{"formula": "amorphous Fe59B32Hf9", "xc": "r²SCAN", "remark": "a learned potential made the glass", "harmonic heat capacity at 500 K [kJ/(kg K)]": 0.439, "harmonic heat capacity at 600 K [kJ/(kg K)]": 0.449}
{"formula": "amorphous Ni59Ti25Nb9Zr7", "xc": "r²SCAN", "remark": "a learned potential made the glass", "harmonic heat capacity at 500 K [kJ/(kg K)]": 0.396, "harmonic heat capacity at 600 K [kJ/(kg K)]": 0.400}
{"formula": "amorphous In₀.₆₆Hf₀.₂₈Zn₀.₀₆O₁.₆₁", "xc": "r²SCAN+rVV10", "remark": "a learned potential made the glass", "harmonic heat capacity at 500 K [kJ/(kg K)]": 0.381, "harmonic heat capacity at 600 K [kJ/(kg K)]": 0.391}
{"formula": "amorphous Al₀.₆₄Si₀.₂₉Mg₀.₀₇O₁.₆₁", "xc": "r²SCAN+rVV10", "remark": "a learned potential made the glass", "harmonic heat capacity at 100 K [kJ/(kg K)]": 0.242, "harmonic heat capacity at 150 K [kJ/(kg K)]": 0.411, "harmonic heat capacity at 200 K [kJ/(kg K)]": 0.557, "harmonic heat capacity at 250 K [kJ/(kg K)]": 0.678, "harmonic heat capacity at 300 K [kJ/(kg K)]": 0.776, "harmonic heat capacity at 400 K [kJ/(kg K)]": 0.916}
{"formula": "amorphous Ti₀.₅₉Ba₀.₄₁O₁.₅₉", "xc": "r²SCAN+rVV10", "remark": "a learned potential made the glass", "harmonic heat capacity at 500 K [kJ/(kg K)]": 0.527, "harmonic heat capacity at 600 K [kJ/(kg K)]": 0.543}
{"formula": "amorphous La₀.₅Nb₀.₁₉Hf₀.₁₇Bi₀.₁₄O₁.₇₇", "xc": "r²SCAN+rVV10", "remark": "a learned potential made the glass", "harmonic heat capacity at 100 K [kJ/(kg K)]": 0.156, "harmonic heat capacity at 150 K [kJ/(kg K)]": 0.219, "harmonic heat capacity at 200 K [kJ/(kg K)]": 0.265, "harmonic heat capacity at 250 K [kJ/(kg K)]": 0.297, "harmonic heat capacity at 300 K [kJ/(kg K)]": 0.320, "harmonic heat capacity at 400 K [kJ/(kg K)]": 0.347}
{"formula": "amorphous Fe41Ni30B22Zr7", "xc": "r²SCAN", "remark": "a learned potential made the glass", "harmonic heat capacity at 500 K [kJ/(kg K)]": 0.476, "harmonic heat capacity at 600 K [kJ/(kg K)]": 0.485}
{"formula": "amorphous Sb₀.₅₃Te₀.₂₂Se₀.₀₇S₀.₁₈", "xc": "r²SCAN+rVV10", "remark": "a learned potential made the glass", "harmonic heat capacity at 500 K [kJ/(kg K)]": 0.237, "harmonic heat capacity at 600 K [kJ/(kg K)]": 0.238}
{"formula": "amorphous Ti₀.₂₂Te₀.₇₈O₂", "xc": "r²SCAN+rVV10", "remark": "a learned potential made the glass", "harmonic heat capacity at 100 K [kJ/(kg K)]": 0.190, "harmonic heat capacity at 150 K [kJ/(kg K)]": 0.270, "harmonic heat capacity at 200 K [kJ/(kg K)]": 0.330, "harmonic heat capacity at 250 K [kJ/(kg K)]": 0.375, "harmonic heat capacity at 300 K [kJ/(kg K)]": 0.407, "harmonic heat capacity at 400 K [kJ/(kg K)]": 0.449}
{"formula": "amorphous Si64B26La10 oxide", "xc": "r²SCAN+rVV10", "remark": "a learned potential made the glass", "harmonic heat capacity at 500 K [kJ/(kg K)]": 0.855, "harmonic heat capacity at 600 K [kJ/(kg K)]": 0.914}
{"formula": "amorphous Al57Si43 oxynitride with 49% N", "xc": "r²SCAN+rVV10", "remark": "a learned potential made the glass", "harmonic heat capacity at 100 K [kJ/(kg K)]": 0.197, "harmonic heat capacity at 150 K [kJ/(kg K)]": 0.362, "harmonic heat capacity at 200 K [kJ/(kg K)]": 0.511, "harmonic heat capacity at 250 K [kJ/(kg K)]": 0.638, "harmonic heat capacity at 300 K [kJ/(kg K)]": 0.741, "harmonic heat capacity at 400 K [kJ/(kg K)]": 0.892}
{"formula": "amorphous zirconium aluminum hafnium yttrium oxynitride (Al/(Zr+Al+Hf+Y) = 0.31, Hf/(Zr+Al+Hf+Y) = 0.11, Y/(Zr+Al+Hf+Y) = 0.11, N/(N+O) = 0.12)", "xc": "r²SCAN+rVV10", "remark": "a learned potential made the glass", "harmonic heat capacity at 500 K [kJ/(kg K)]": 0.550, "harmonic heat capacity at 600 K [kJ/(kg K)]": 0.571}
{"formula": "amorphous Hf₀.₈₁Si₀.₁Zr₀.₀₉O₂", "xc": "r²SCAN+rVV10", "remark": "a learned potential made the glass", "harmonic heat capacity at 500 K [kJ/(kg K)]": 0.352, "harmonic heat capacity at 600 K [kJ/(kg K)]": 0.364}
{"formula": "amorphous silicon-hydrogen (79 at.% Si and 21 at.% H, mass density 2.191 g cm⁻³)", "xc": "r²SCAN+rVV10", "remark": "a learned potential made the glass", "harmonic heat capacity at 500 K [kJ/(kg K)]": 0.936, "harmonic heat capacity at 600 K [kJ/(kg K)]": 0.971}
{"formula": "amorphous Si₀.₅₆B₀.₂₅Al₀.₁Li₀.₀₉O₁.₆₉", "xc": "r²SCAN+rVV10", "remark": "a learned potential made the glass", "harmonic heat capacity at 500 K [kJ/(kg K)]": 1.06, "harmonic heat capacity at 600 K [kJ/(kg K)]": 1.13}
{"formula": "amorphous Sn₀.₅₃In₀.₃₅Zn₀.₁₂Ox", "xc": "r²SCAN+rVV10", "remark": "a learned potential made the glass", "harmonic heat capacity at 100 K [kJ/(kg K)]": 0.163, "harmonic heat capacity at 150 K [kJ/(kg K)]": 0.240, "harmonic heat capacity at 200 K [kJ/(kg K)]": 0.300, "harmonic heat capacity at 250 K [kJ/(kg K)]": 0.344, "harmonic heat capacity at 300 K [kJ/(kg K)]": 0.376, "harmonic heat capacity at 400 K [kJ/(kg K)]": 0.417}
{"formula": "amorphous Ge₀.₂₂Te₀.₄₆Se₀.₃₂", "xc": "r²SCAN+rVV10", "remark": "a learned potential made the glass", "harmonic heat capacity at 500 K [kJ/(kg K)]": 0.246, "harmonic heat capacity at 600 K [kJ/(kg K)]": 0.247}
{"formula": "amorphous Al46Ta38Hf16 oxide", "xc": "r²SCAN+rVV10", "remark": "a learned potential made the glass", "harmonic heat capacity at 500 K [kJ/(kg K)]": 0.450, "harmonic heat capacity at 600 K [kJ/(kg K)]": 0.470}
{"formula": "amorphous HfZrOx (Hf:Zr = 90:10)", "xc": "r²SCAN+rVV10", "remark": "a learned potential made the glass", "harmonic heat capacity at 500 K [kJ/(kg K)]": 0.331, "harmonic heat capacity at 600 K [kJ/(kg K)]": 0.342}
{"formula": "amorphous Si–N (81 at.% Si and 19 at.% N, mass density 2.289 g cm⁻³)", "xc": "r²SCAN+rVV10", "remark": "a learned potential made the glass", "harmonic heat capacity at 500 K [kJ/(kg K)]": 0.870, "harmonic heat capacity at 600 K [kJ/(kg K)]": 0.900}
{"formula": "amorphous Al₀.₅₇Bi₀.₄₃O₁.₅", "xc": "r²SCAN+rVV10", "remark": "a learned potential made the glass", "harmonic heat capacity at 500 K [kJ/(kg K)]": 0.423, "harmonic heat capacity at 600 K [kJ/(kg K)]": 0.439}
{"formula": "amorphous Ge₀.₂₂Sb₀.₁₈Se₀.₆", "xc": "r²SCAN+rVV10", "remark": "a learned potential made the glass", "harmonic heat capacity at 100 K [kJ/(kg K)]": 0.209, "harmonic heat capacity at 150 K [kJ/(kg K)]": 0.246, "harmonic heat capacity at 200 K [kJ/(kg K)]": 0.264, "harmonic heat capacity at 250 K [kJ/(kg K)]": 0.273, "harmonic heat capacity at 300 K [kJ/(kg K)]": 0.279, "harmonic heat capacity at 400 K [kJ/(kg K)]": 0.285}
{"formula": "amorphous Zr53Ta40Lu7 oxide", "xc": "r²SCAN+rVV10", "remark": "a learned potential made the glass", "harmonic heat capacity at 500 K [kJ/(kg K)]": 0.419, "harmonic heat capacity at 600 K [kJ/(kg K)]": 0.433}
{"formula": "amorphous Co₀.₆₃Ti₀.₁₄Ta₀.₁₂Fe₀.₁₁", "xc": "r²SCAN", "remark": "a learned potential made the glass; some cells are partly ordered", "harmonic heat capacity at 100 K [kJ/(kg K)]": 0.202, "harmonic heat capacity at 150 K [kJ/(kg K)]": 0.266, "harmonic heat capacity at 200 K [kJ/(kg K)]": 0.297, "harmonic heat capacity at 250 K [kJ/(kg K)]": 0.313, "harmonic heat capacity at 300 K [kJ/(kg K)]": 0.323, "harmonic heat capacity at 400 K [kJ/(kg K)]": 0.333}
{"formula": "amorphous Ge48Te52", "xc": "r²SCAN+rVV10", "remark": "a learned potential made the glass", "harmonic heat capacity at 500 K [kJ/(kg K)]": 0.244, "harmonic heat capacity at 600 K [kJ/(kg K)]": 0.244}
{"formula": "amorphous Hf71Ti29 oxide", "xc": "r²SCAN+rVV10", "remark": "a learned potential made the glass", "harmonic heat capacity at 100 K [kJ/(kg K)]": 0.130, "harmonic heat capacity at 150 K [kJ/(kg K)]": 0.198, "harmonic heat capacity at 200 K [kJ/(kg K)]": 0.252, "harmonic heat capacity at 250 K [kJ/(kg K)]": 0.293, "harmonic heat capacity at 300 K [kJ/(kg K)]": 0.323, "harmonic heat capacity at 400 K [kJ/(kg K)]": 0.362}
{"formula": "(SnO₂)₀.₄₈₈(In₂O₃)₀.₂₂(SiO₂)₀.₂₉₃ glass", "xc": "r²SCAN+rVV10", "remark": "a learned potential made the glass", "harmonic heat capacity at 500 K [kJ/(kg K)]": 0.491, "harmonic heat capacity at 600 K [kJ/(kg K)]": 0.511}
{"formula": "amorphous Si95Mg5 oxynitride with 13% N", "xc": "r²SCAN+rVV10", "remark": "a learned potential made the glass; the cells have voids", "harmonic heat capacity at 500 K [kJ/(kg K)]": 0.972, "harmonic heat capacity at 600 K [kJ/(kg K)]": 1.04}
{"formula": "amorphous Hf₀.₆₇Sc₀.₃₃O₁.₈₃", "xc": "r²SCAN+rVV10", "remark": "a learned potential made the glass", "harmonic heat capacity at 100 K [kJ/(kg K)]": 0.131, "harmonic heat capacity at 150 K [kJ/(kg K)]": 0.201, "harmonic heat capacity at 200 K [kJ/(kg K)]": 0.257, "harmonic heat capacity at 250 K [kJ/(kg K)]": 0.298, "harmonic heat capacity at 300 K [kJ/(kg K)]": 0.328, "harmonic heat capacity at 400 K [kJ/(kg K)]": 0.366}
{"formula": "amorphous Ta₀.₆₁Ti₀.₃₉O₂.₃", "xc": "r²SCAN+rVV10", "remark": "a learned potential made the glass", "harmonic heat capacity at 100 K [kJ/(kg K)]": 0.148, "harmonic heat capacity at 150 K [kJ/(kg K)]": 0.223, "harmonic heat capacity at 200 K [kJ/(kg K)]": 0.283, "harmonic heat capacity at 250 K [kJ/(kg K)]": 0.329, "harmonic heat capacity at 300 K [kJ/(kg K)]": 0.363, "harmonic heat capacity at 400 K [kJ/(kg K)]": 0.408}
{"formula": "amorphous Fe₀.₇Ta₀.₀₅B₀.₁₈P₀.₀₇", "xc": "r²SCAN", "remark": "a learned potential made the glass", "harmonic heat capacity at 100 K [kJ/(kg K)]": 0.208, "harmonic heat capacity at 150 K [kJ/(kg K)]": 0.298, "harmonic heat capacity at 200 K [kJ/(kg K)]": 0.353, "harmonic heat capacity at 250 K [kJ/(kg K)]": 0.388, "harmonic heat capacity at 300 K [kJ/(kg K)]": 0.410, "harmonic heat capacity at 400 K [kJ/(kg K)]": 0.436}
{"formula": "amorphous Hf₀.₉₂Nb₀.₀₈O₂.₀₄", "xc": "r²SCAN+rVV10", "remark": "a learned potential made the glass", "harmonic heat capacity at 100 K [kJ/(kg K)]": 0.118, "harmonic heat capacity at 150 K [kJ/(kg K)]": 0.175, "harmonic heat capacity at 200 K [kJ/(kg K)]": 0.221, "harmonic heat capacity at 250 K [kJ/(kg K)]": 0.255, "harmonic heat capacity at 300 K [kJ/(kg K)]": 0.280, "harmonic heat capacity at 400 K [kJ/(kg K)]": 0.313}